DFT results

## MoCuAl2 (#65), neutral vacant aluminum site, 32-atom cell, chemical potentials of the pure elements
MACE-MPA-0 (machine-learned potential) results
ΔEf: 2.26 eV

## Nb2Ru3Ni3Al4 (#1), neutral ruthenium on the nickel site (site 2 of 3), 36-atom cell, chemical potentials of the pure elements
MACE-MPA-0 (machine-learned potential) results
ΔEf: -0.36 eV

## YbPd (Pm-3m), neutral Pd vacancy, 32-atom cell, Pd-rich
GGA-PBEsol results
ΔEf: 1.49 eV

## Fr4AuCl3 (Cmmm), neutral Au vacancy, 32-atom cell, from the pure elements
r2SCAN+rVV10 results
remark: doubtful: it includes the strain energy of another functional's geometry
ΔEf: 0.50 eV

## Ca3Pt7Cu2 (#12), neutral copper on the platinum site (6-fold site), 36-atom cell, chemical potentials of the pure elements
GGA-PBEsol results
ΔEf: 0.62 eV

## Fe14ZnGe (#65), neutral vacant iron site (site 5 of 6), 32-atom cell, chemical potentials of the pure elements
GGA-PBEsol results
ΔEf: 2.16 eV

## Cr4InGeC2 (#187), neutral interstitial indium, 32-atom cell, chemical potentials of the pure elements
rMS-RPBEl results
remark: doubtful: it includes the strain energy of another functional's geometry
ΔEf: 6.41 eV

## CrHfCN (#156), neutral hafnium on the chromium site (site 1 of 3), 48-atom cell, chemical potentials of the pure elements
MS-PBEl results
remark: doubtful: it includes the strain energy of another functional's geometry
ΔEf: -2.26 eV

## TaW3Mo2N6 (#8), neutral vacant molybdenum site (site 1 of 2), 36-atom cell, chemical potentials of the pure elements
GGA-PBEsol results
ΔEf: -1.63 eV

## RuRh3 (#139), neutral vacant ruthenium site, Rh-rich case, periodic cell with 32 atoms
PET-OMAD-S (machine-learned potential) results
ΔEf: 1.82 eV

## VSnPtS6 (#8), neutral vacant sulfur site (next to 2 Sn and 1 V), 27-atom cell, chemical potentials of the pure elements
rVV10 results
ΔEf: 1.04 eV

## NbW3S4Se4 (P-6m2), neutral Se vacancy (site 1 of 2), 36-atom cell, from the pure elements
LDA results
remark: doubtful: it includes the strain energy of another functional's geometry
ΔEf: 3.31 eV

## BaScIrO6 (#149), neutral interstitial barium, 27-atom cell, chemical potentials of the pure elements
r²SCAN results
remark: doubtful
ΔEf: -5.43 eV

## AgInSe2O8 (#12), neutral vacant oxygen site (site 1 of 3), 36-atom cell, chemical potentials of the pure elements
rev-vdW-DF2 results
remark: doubtful: it includes the strain energy of another functional's geometry
ΔEf: 0.81 eV

## Tl2Fe3S4 (#12), neutral vacant thallium site, 36-atom cell, chemical potentials of the pure elements
LDA results
remark: doubtful: it includes the strain energy of another functional's geometry
ΔEf: 7.25 eV

## ordered In0.125Ga0.25Al0.625N (#156), neutral gallium on the indium site, 64-atom cell, chemical potentials of the pure elements
PET-OMat-S+D3(BJ) (machine-learned potential) results
ΔEf: -1.84 eV

## Ca2ZnGa4Al3 (#115), neutral vacant calcium site, 30-atom cell, chemical potentials of the pure elements
GGA-PBEsol results
ΔEf: 2.57 eV

## Pb5SnS5Se (#6), neutral selenium on the sulfur site (site 5 of 5), 24-atom cell, chemical potentials of the pure elements
PET-OMAD-S (machine-learned potential) results
ΔEf: 0.06 eV

## CdHgZn2Se4 (Pmm2), neutral Zn vacancy, 32-atom cell, from the pure elements
GGA-PBEsol results
ΔEf: 2.97 eV

## Zr8C4O3 (#12), neutral vacant oxygen site (site 1 of 2), 30-atom cell, chemical potentials of the pure elements
GAM results
remark: doubtful: it includes the strain energy of another functional's geometry
ΔEf: 3.66 eV

## Cd3Hg3Se2Te4 (#1), neutral interstitial hydrogen, 24-atom cell, chemical potentials of the pure elements
WC results
remark: doubtful: it includes the strain energy of another functional's geometry
ΔEf: 0.80 eV

## SrPdSb (#194), neutral interstitial boron, 24-atom cell, chemical potentials of the pure elements
GGA-PBEsol results
remark: doubtful
ΔEf: 1.29 eV

## RuS, neutral vacant sulfur site in a sheet, Ru-rich case, periodic cell with 36 atoms
HSE results
remark: doubtful: it includes the strain energy of another functional's geometry
ΔEf: 3.88 eV

## Zr4C2NO (R-3m), neutral H interstitial, 32-atom cell, from the pure elements
GGA-PBEsol results
ΔEf: 0.61 eV

## YNi2Ga (P63/mmc), neutral Ni-on-Y antisite, 32-atom cell, from the pure elements
GGA-PBEsol results
ΔEf: 3.19 eV

## ScHf2ZrN4 (#10), neutral hafnium on the scandium site, 32-atom cell, chemical potentials of the pure elements
r2SCAN+SOC results
remark: doubtful: it includes the strain energy of another functional's geometry
ΔEf: 0.93 eV

## Al6P5Sb (C2), neutral P-on-Al antisite (site 2 of 3), 36-atom cell, from the pure elements
LDA results
remark: doubtful: it includes the strain energy of another functional's geometry
ΔEf: 2.56 eV

## La8P3Se5 (#166), neutral selenium on the phosphorus site, 32-atom cell, chemical potentials of the pure elements
GGA-PBEsol results
ΔEf: -0.69 eV

## Ag5In2Sn (#47), neutral silver on the tin site, 32-atom cell, chemical potentials of the pure elements
GGA-PBEsol results
ΔEf: -0.20 eV

## MgPdGa (#107), neutral palladium on the gallium site, 27-atom cell, chemical potentials of the pure elements
r²SCAN results
ΔEf: -0.30 eV

## Nb2V5Mo5 (#12), neutral vacant vanadium site (next to 6 Mo, 4 Nb and 4 V), 36-atom cell, chemical potentials of the pure elements
HSE results
remark: doubtful: it includes the strain energy of another functional's geometry
ΔEf: 4.39 eV

## ordered In0.5Ga0.5P0.75As0.25 (#6), neutral vacant phosphorus site (site 6 of 6), 32-atom cell, chemical potentials of the pure elements
SCAN results
remark: doubtful: it includes the strain energy of another functional's geometry
ΔEf: 2.59 eV